Calculated properties

[r²SCAN+U] zinc molybdate (I-4, No. 82): heat of formation = -1.85 eV atom⁻¹; vs measured: ZnMoO4 (P-1): formation enthalpy = -1139.7 kJ/mol
[r²SCAN+U] Ca3Co5O10 (C2/m, No. 12): heat of formation = -1.86 eV atom⁻¹